Simulation summary

Within r2SCAN + spin-orbit coupling, LaPd2Al3 (P6/mmm) (r2SCAN structure) is found to have an average carrier speed at the Fermi level of 7.41 ×10⁵ m/s.
GaAu₂ (No. 36) (after r2SCAN structural relaxation, unit cell with a < c < b) was studied in r2SCAN + spin-orbit coupling, where its average carrier speed at the Fermi level equals 8.45 ×10⁵ m/s.
Within LAK, AlScAg₂ (No. 225) (at the r2SCAN equilibrium geometry) is found to have an average carrier speed at the Fermi level of 6.62 ×10⁵ m/s.
Within r2SCAN + spin-orbit coupling, BiPdTe (P213) (r2SCAN structure) (remark: without dispersion, so weakly bound layers or chains may lie too far apart) is found to have an average carrier speed at the Fermi level of 4.62 ×10⁵ m/s.
Within r²SCAN, ZrB12 (Fm-3m) (r2SCAN structure) is found to have an average carrier speed at the Fermi level of 11.8 ×10⁵ m/s.
Within LAK, LaI2 (I4/mmm) (r2SCAN structure) (remark: without dispersion, so weakly bound layers or chains may lie too far apart) is found to have an average carrier speed at the Fermi level of 4.92 ×10⁵ m/s.
Within HSE, PdLi (No. 187) (at the r2SCAN equilibrium geometry) is found to have an average carrier speed at the Fermi level of 11.7 ×10⁵ m/s.
Within GGA-PBEsol, Ni₁₂BaB₆ (No. 166) (at the r2SCAN equilibrium geometry) is found to have an average carrier speed at the Fermi level of 2.74 ×10⁵ m/s.
Within LAK, Cs₇O (No. 187) (at the r2SCAN equilibrium geometry) is found to have an average carrier speed at the Fermi level of 3.56 ×10⁵ m/s.
Within HSE, In₄IrBa (No. 51) (structure optimized with r2SCAN, axes chosen so that a > c > b) is found to have an average carrier speed at the Fermi level of 7.37 ×10⁵ m/s.
klockmannite copper monoselenide (at the r2SCAN equilibrium geometry) was studied in r²SCAN, where its average carrier speed at the Fermi level equals 5.35 ×10⁵ m/s.
Within GGA-PBEsol, zirconium diphosphide (No. 62) (structure optimized with r2SCAN, axes chosen so that c > a > b) is found to have an average carrier speed at the Fermi level of 5.48 ×10⁵ m/s.